amorphous Ga2O3, Ga atom (neighbours O at 1.89, 1.90 and 1.93 Å; nearest metal Ga at 2.99 Å; 2.29 Å from the defect) with the most spin in its sphere at an O vacancy holding one H (charge 0; as H on metal; the missing O was bonded to 4 Ga; nearest metals Ga at 1.7 Å, Ga at 2.2 Å, Ga at 2.2 Å, Ga at 2.3 Å and Ga at 3.4 Å)
functional: HSE06 on r2SCAN geometries
remark: not checked against measurements; a learned potential made the glass; this method's Ga and In couplings were 30 to 70% too small in two measured radicals; the isotropic part lacks core polarization; this form is never the stable one in HSE06
Fermi contact term of the ⁶⁹Ga nucleus: 5016 MHz
⁶⁹Ga hyperfine tensor eigenvalue closest to zero: 4944 MHz
⁶⁹Ga hyperfine coupling Ayy (intermediate-magnitude principal value): 4947 MHz
⁶⁹Ga hyperfine tensor eigenvalue of greatest magnitude: 5159 MHz

α-aluminum(III) oxide, platinum incorporated on the aluminum sublattice, -3 charge state, Pt relaxed off-center, excluding scattering by free carriers, orientationally averaged
functional: PBEsol (partly with r2SCAN force constants) + T-matrix and Boltzmann transport
remark: the same calculation in r2SCAN missed its lab check on dopants that give free carriers; the defect's scattering is probably a little low; may not be converged in the phonon mesh
lattice heat conductivity for 1 × 10¹⁷ defects per cubic centimetre at room temperature: 36.4 W m⁻¹ K⁻¹
lattice component of the thermal conductivity at room temperature with 1 × 10¹⁸ defects per cm³: 35.8 W m⁻¹ K⁻¹
kL (300 K, defect conc. 1e19 cm⁻³): 31.6 W m⁻¹ K⁻¹
κph (T = 300 K, N_def = 1 × 10²⁰ cm⁻³): 18.6 W m⁻¹ K⁻¹

CH3CH(CH3)OH* → CH3CH(CH2)OH* + H* step on the (0001) facet of Ru precovered with 1.3 hfac per nm², 1.59 nm² cell, hfac: hexafluoroacetylacetonate
functional: r2SCAN+rVV10//rev-vdW-DF2
remark: the same calculation in rev-vdW-DF2 missed its lab check on clean surfaces' barriers; any barrier to entering the layer is left out
Ea,app (from the gas-phase reactant): -0.98 eV

an As dangling bond (backed by two Ga and one As) near the interface of Al2O3 on As-terminated GaAs(001), 1.6 Å into the GaAs from interface 2, the lower As-terminated (001) face of GaAs against Al2O3, total charge +1, reaction: As-H + H on an anion → bare As + H2
functional: HISS
remark: one path at one site in one model; the bonds that change differ from those named; an end point may not be fully relaxed; more than one step, with one saddle converged; not checked against measurements
forward activation energy: 0.92 eV